adsorbed C₂H₆ on CH₃-terminated amorphous SiO₂, with 4.1 CH₃ per nm² bonded to surface Si, intact molecule, surface coverage 0.69 nm^-2 by r2SCAN+rVV10 (remark: one small patch, and a learned potential made the glass) => shortest non-bonded adsorbate H to surface H distance 2.25 Å, largest change in C–H bond distance upon adsorption 0.002 Å, largest C-C bond length change, adsorbed minus free molecule 0.001 Å
Sn(NMe2)4 adsorbed on Si(111), with one CH3 on each top Si atom, intact molecule, surface coverage 0.87 nm^-2 by r2SCAN+rVV10 => shortest non-bonded adsorbate H to surface H distance 2.34 Å, largest change in Sn–N bond distance upon adsorption 0.016 Å
Hf(NMe2)4 adsorbed on AlN(0001), with NH2 on three in four of the top Al atoms and NH3 on the rest, coverage 1.00 per nm², intact by r2SCAN+rVV10 (remark: the slab has an unscreened polarization field) => shortest non-bonded adsorbate H to surface H distance 2.08 Å, largest change in C–H bond distance upon adsorption 0.011 Å
SiMe3(NEt2) adsorbed on TiN(111), with a full layer of NH in the places of the next N, intact molecule, surface coverage 1.08 nm^-2 by r2SCAN+rVV10 (remark: an idealized termination) => shortest non-bonded adsorbate H to surface H distance 2.03 Å
HF adsorbed on 4H-SiC(000-1), with one H on each top C atom, coverage 1.02 per nm², intact by r2SCAN+rVV10 => shortest non-bonded adsorbate H to surface H distance 2.01 Å, largest change in F–H bond distance upon adsorption 0.008 Å
SiH2(NHtBu)2 adsorbed on β-Si3N4(0001) with 6.0 F and 6.0 NH per nm², coverage 0.67 per nm², intact by r2SCAN+rVV10 => shortest non-bonded adsorbate H to surface H distance 1.83 Å